Calculated properties

r2SCAN predicts that WPd2Ag [P4/mmm] (at 16 GPa) has a volume of 14.8 Å³/atom.

MACE-MPA-0 (machine-learned potential) predicts that Y2Ni3SnGe4 [P-4m2] has a volume of 17.6 Å³/atom.

SevenNet-0+D3(BJ) (machine-learned potential) gives MgHg<sub>2</sub>Zn<sub>2</sub>Te<sub>5</sub> [Imm2, orthorhombic] a volume of 31.8 Å³/atom.

PET-MAD-S 1.6 (machine-learned potential) gives In4SnC2Se [P-6m2] a volume of 19.1 Å³/atom.

r2SCAN predicts that GaCoF6 [R-3] (-1.5% uniaxial strain along [0001]) has a volume of 11.6 Å³/atom.

r2SCAN+D3(BJ) gives Au<sub>2</sub>HgSiS<sub>2</sub>Se<sub>2</sub> [Fmm2, orthorhombic] a volume of 23.3 Å³/atom.

r2SCAN gives Cs2YScO4 [P-3m1] a volume of 17.4 Å³/atom.

PET-OMat-S (machine-learned potential) predicts that MgCd<sub>2</sub>Te<sub>3</sub> [Cm, monoclinic] (Cm-type ordering) has a volume of 35.7 Å³/atom.

PBEsol predicts that Co<sub>3</sub>Si [Pmmn, orthorhombic] has a volume of 10.3 Å³/atom.

PET-MAD-S 1.6 (machine-learned potential) predicts that ZrIr<sub>2</sub>SiGe [I4mm, tetragonal] has a volume of 16.1 Å³/atom.

PET-OMat-S (machine-learned potential) predicts that Sr<sub>2</sub>MgNbO<sub>6</sub> [C2/m, monoclinic] has a volume of 13.3 Å³/atom.

MACE-MPA-0 (machine-learned potential) gives SnCd2STe2 [C2/m] a volume of 27.8 Å³/atom.